PBE0 run on WZ AlAs, neutral missing As atom, 72-site supercell finished: computed widest gap in the density of states around EF = 0.926 eV, computed energy gap between occupied and unoccupied states = 0.897 eV, highest spin magnetic moment among all atomic sites = 0.137 μ_B; vs expt.: undoped AlAs (F-43m): band gap 2.16 eV (298 K)
HSE06 run on WS2 (space group P63/mmc), Ga substituting for W, 12.5% Ga (remark: doubtful) finished: computed widest gap in the density of states around EF = 0.648 eV, total spin magnetic moment of the cell = 0.500 μ_B, highest spin magnetic moment among all atomic sites = 0.106 μ_B; vs expt.: undoped WS2 (P63/mmc): band gap 1.4 eV (indirect, bulk)
MS2 run on Tl4InNbS6 (space group Cm), P-on-S substitution (site 1 of 6), dopant: P, 8.33% finished: computed widest gap in the density of states around EF = 0.675 eV, computed energy gap between occupied and unoccupied states = 0.000 eV
PBE run on TlInP2S7 (space group C2) finished: computed widest gap in the density of states around EF = 1.744 eV, computed energy gap between occupied and unoccupied states = 1.744 eV